Within HISS, an Ir interstitial in alpha-alumina [R3̄c, no. 167] (total magnetic moment 1 μB for q = 0 and 0 μB for q = -1, metastable configuration at q = 0) (remark: one charge is never the lowest (negative U); such barriers missed their lab check, and real ones can be far lower) is found to have an E_b,n (classical, CC diagram, q = 0 before capture) of 1.24 eV, an activation barrier for capture of an electron at charge 0, Marcus model of 0.41 eV and a Marcus barrier height for hole trapping at the defect with charge -1 of 2.39 eV.